DFT results

Q: What does DFT-r2SCAN give for BiAu4 in #74?
A: The interband ε2 (3 eV) is 13 and the interband ε2 (5 eV) is 5.7.

Q: What does DFT-r2SCAN give for NiW3B3 in #63?
A: The field gradient Vzz (Ni) is -2.50 ×10²¹ V/m², the field gradient's asymmetry (Ni) is 0.94, the quadrupole coupling size (Ni) is 9.78 MHz and the highest NQR line (Ni) is 5.56 MHz.